TiCrN$_2$ (space group P4/mmm); DFT (PBE); crystal density 5.730 g cm⁻³; average distance from each atom to its closest neighbor 2.090 Å; cell length a 2.977 Å; c-axis lattice parameter 4.181 Å; ⟨d⟩ from the Cr site to its 6 NNs 2.100 Å
rock-salt NaF (space group Fm-3m), +1% strain applied along the [110] axis; DFT (PBE); crystal density 2.681 g cm⁻³; average distance from each atom to its closest neighbor 2.344 Å; shortest Na–neighbor distance in the first coordination shell 2.344 Å; longest Na–X distance (X = first-shell neighbor) 2.356 Å; average Poisson strain -0.244 %; vs lab value: unstrained NaF (villiaumite, cubic, Fm-3m): density 2.79 g/cm³
PdPt$_2$Ni$_3$Si$_6$ (space group P4mm); DFT (PBEsol); crystal density 9.022 g cm⁻³; average distance from each atom to its closest neighbor 2.347 Å; cell length a 3.274 Å; c-axis lattice parameter 14.44 Å; ⟨d⟩ from the Pd site to its 6 NNs 2.506 Å
SrHfB4C4 (space group #83); DFT (PBEsol); crystal density 6.030 g cm⁻³; average distance from each atom to its closest neighbor 1.745 Å; cell length a 5.342 Å; c-axis lattice parameter 3.449 Å; ⟨d⟩ from the Hf site to its 16 NNs 2.642 Å
TaWCr$_2$N$_2$ (space group P4mm); DFT (PBE) (remark: doubtful); crystal density 12.50 g cm⁻³; average distance from each atom to its closest neighbor 2.082 Å; cell length a 2.997 Å; c-axis lattice parameter 7.347 Å; ⟨d⟩ from the Ta site to its 5 NNs 2.183 Å
PdNi$_3$GeSi$_3$ (space group Pm); DFT (PBE); crystal density 6.837 g cm⁻³; average distance from each atom to its closest neighbor 2.340 Å; cell length a 5.378 Å; cell length b 3.399 Å; c-axis lattice parameter 5.839 Å; lattice angle β of the conventional cell 90.06 °
HgPb (space group R-3m); DFT (PBE); crystal density 11.72 g cm⁻³; average distance from each atom to its closest neighbor 3.346 Å; cell length a 3.552 Å; c-axis lattice parameter 15.87 Å; ⟨d⟩ from the Pb site to its 12 NNs 3.449 Å
HgZnTe$_2$ (space group Pmn2$_1$); rev-vdW-DF2; crystal density 5.980 g cm⁻³; average distance from each atom to its closest neighbor 2.650 Å; cell length a 4.334 Å; cell length b 5.127 Å; c-axis lattice parameter 13.03 Å; ⟨d⟩ from the Hg site to its 3 NNs 2.802 Å
SnPbS$_2$ (space group R-3m); DFT (PBEsol); crystal density 6.574 g cm⁻³; average distance from each atom to its closest neighbor 2.892 Å; vs lab value: SnPbS2 (teallite, GeS type, Pnma): density 6.501 g/cm³ (298 K, X-ray diffraction)
K2Hg3Si2S8 (space group C2); DFT (PBEsol); crystal density 4.388 g cm⁻³; average distance from each atom to its closest neighbor 2.326 Å; cell length a 9.523 Å; cell length b 8.263 Å; c-axis lattice parameter 9.578 Å; lattice angle β of the conventional cell 94.60 °
SnO$_2$ (space group P6$_3$/mmc); DFT (PBEsol); crystal density 2.893 g cm⁻³; average distance from each atom to its closest neighbor 1.915 Å; cell length a 6.255 Å; c-axis lattice parameter 10.21 Å; ⟨d⟩ from the Sn site to its 4 NNs 1.915 Å; vs lab value: SnO2 (phase not stated): density 6950 kg/m³ (tetragonal)
GdAuSn (space group F-43m); DFT (PBEsol); crystal density 10.52 g cm⁻³; average distance from each atom to its closest neighbor 2.894 Å; cell length a 6.684 Å; ⟨d⟩ from the Gd site to its 4 NNs 2.894 Å
TiReSSe$_3$ (space group P3m1); PBE+D3(BJ); crystal density 7.077 g cm⁻³; average distance from each atom to its closest neighbor 2.488 Å; cell length a 3.359 Å; c-axis lattice parameter 12.08 Å; ⟨d⟩ from the Ti site to its 6 NNs 2.537 Å
NaY$_2$Zn$_8$In (space group Pmm2); DFT (PBE); crystal density 5.952 g cm⁻³; average distance from each atom to its closest neighbor 2.732 Å; cell length a 4.460 Å; cell length b 6.833 Å; c-axis lattice parameter 7.679 Å; ⟨d⟩ from the Na site to its 14 NNs 3.162 Å
MnPtNi$_6$ (space group Fm-3m), +0.75% strain applied along the [001] axis; DFT (PBEsol); crystal density 11.03 g cm⁻³; average distance from each atom to its closest neighbor 2.512 Å; shortest Ni–neighbor distance in the first coordination shell 2.512 Å; longest Ni–X distance (X = first-shell neighbor) 2.525 Å; average Poisson strain -0.272 %
InGa$_2$BP$_4$ (space group P3m1); r2SCAN meta-GGA; crystal density 4.169 g cm⁻³; average distance from each atom to its closest neighbor 2.245 Å; cell length a 3.763 Å; c-axis lattice parameter 12.64 Å; average distance from the P site to its first coordination shell 2.304 Å
Tl$_3$IrF$_6$ (space group Fm-3m); DFT (PBE); crystal density 7.648 g cm⁻³; average distance from each atom to its closest neighbor 2.337 Å; cell length a 9.277 Å; ⟨d⟩ from the Ir site to its 6 NNs 2.024 Å
cubic CsGeI3 (space group Pm-3m); DFT (PBE); crystal density 4.468 g cm⁻³; average distance from each atom to its closest neighbor 3.258 Å; cell length a 6.018 Å; ⟨d⟩ from the Ge site to its 6 NNs 3.009 Å; vs lab value: a = 6.05 Å (cubic perovskite, 573 K)
HfSiO$_4$ (space group F-43m); r2SCAN meta-GGA; crystal density 3.278 g cm⁻³; average distance from each atom to its closest neighbor 1.670 Å; cell length a 8.185 Å; ⟨d⟩ from the Hf site to its 4 NNs 1.924 Å; vs lab value: HfSiO4 (hafnon, zircon type, I41/amd): density 6.976 g/cm³ (from X-ray cell)
wurtzite InBi; DFT (PBE); crystal density 6.686 g cm⁻³; average distance from each atom to its closest neighbor 2.963 Å; cell length a 4.836 Å; c-axis lattice parameter 7.941 Å; ⟨d⟩ from the Bi site to its 4 NNs 2.967 Å
Pt$_3$Ag$_3$SnSb (space group Pmm2); DFT (PBE); crystal density 13.11 g cm⁻³; average distance from each atom to its closest neighbor 2.832 Å; cell length a 4.736 Å; cell length b 5.838 Å; c-axis lattice parameter 5.263 Å; ⟨d⟩ from the Ag site to its 12 NNs 2.967 Å
4H-SnS2 (space group P63mc); PBE+D3(BJ); crystal density 4.484 g cm⁻³; average distance from each atom to its closest neighbor 2.582 Å; cell length a 3.666 Å; c-axis lattice parameter 11.63 Å; minimum distance from Sn to any other atom 2.581 Å; vs lab value: a = 3.65, c = 11.8 Å (berndtite-4H); SnS2 (α): density 4.5 g/cm³
AlAs (space group Pa-3); DFT (PBE); crystal density 3.909 g cm⁻³; average distance from each atom to its closest neighbor 2.440 Å; cell length a 7.023 Å; ⟨d⟩ from the Al site to its 4 NNs 2.510 Å; vs lab value: AlAs (F-43m): density 3.79 g/cm³ (298 K)
CuSnZn$_2$O$_4$ (space group C2/m); DFT (PBE); crystal density 5.876 g cm⁻³; average distance from each atom to its closest neighbor 1.956 Å; cell length a 11.76 Å; cell length b 3.299 Å; c-axis lattice parameter 6.311 Å; lattice angle β of the conventional cell 119.5 °
Sb$_2$Ga$_3$AlP$_6$ (space group P1); DFT (PBE); crystal density 4.142 g cm⁻³; average distance from each atom to its closest neighbor 2.429 Å; cell length a 3.943 Å; cell length b 6.756 Å; c-axis lattice parameter 10.27 Å; ⟨d⟩ from the Sb site to its 4 NNs 2.711 Å
IrCuAl$_2$ (space group P4mm); r2SCAN meta-GGA; crystal density 9.403 g cm⁻³; average distance from each atom to its closest neighbor 2.509 Å; cell length a 3.209 Å; c-axis lattice parameter 5.313 Å; ⟨d⟩ from the Ir site to its 12 NNs 2.742 Å
TiYAl$_2$O$_6$ (space group P-3m1); DFT (PBE); crystal density 4.306 g cm⁻³; average distance from each atom to its closest neighbor 1.935 Å; cell length a 3.311 Å; c-axis lattice parameter 11.65 Å; ⟨d⟩ from the Ti site to its 6 NNs 2.136 Å
cubic Laves phase NbCr$_2$, (001) in-plane biaxial strain of +1.2%; DFT (PBEsol); crystal density 8.009 g cm⁻³; average distance from each atom to its closest neighbor 2.555 Å; shortest Nb–neighbor distance in the first coordination shell 2.817 Å; longest Nb–X distance (X = first-shell neighbor) 2.982 Å; lattice strain Δd/d$_0$ of the (001) planes -1.575 %; vs lab value: unstrained NbCr2 (Fd-3m): density 7.7 g/cm³
WC-type NbN; DFT (PBEsol); crystal density 8.342 g cm⁻³; average distance from each atom to its closest neighbor 2.215 Å; cell length a 2.934 Å; c-axis lattice parameter 2.855 Å; ⟨d⟩ from the Nb site to its 6 NNs 2.215 Å; vs lab value: a = 2.95 Å (WC type, Nb-rich limit of homogeneity range); NbN (hexagonal): density 8.43 g/cm³
Ga$_4$Te$_2$SeS (space group P3m1); PBE+D3(BJ); crystal density 5.064 g cm⁻³; average distance from each atom to its closest neighbor 2.494 Å; cell length a 3.900 Å; c-axis lattice parameter 16.06 Å; ⟨d⟩ from the Ga site to its 4 NNs 2.524 Å
Hf5NbC2N4 (space group P-3m1); DFT (PBEsol); crystal density 12.91 g cm⁻³; average distance from each atom to its closest neighbor 2.241 Å; cell length a 3.188 Å; c-axis lattice parameter 15.57 Å; ⟨d⟩ from the Nb site to its 6 NNs 2.244 Å
Al$_3$PAsSb (space group Imm2); DFT-LDA; crystal density 3.650 g cm⁻³; average distance from each atom to its closest neighbor 2.447 Å; cell length a 4.049 Å; cell length b 4.051 Å; c-axis lattice parameter 17.12 Å; ⟨d⟩ from the Al site to its 4 NNs 2.480 Å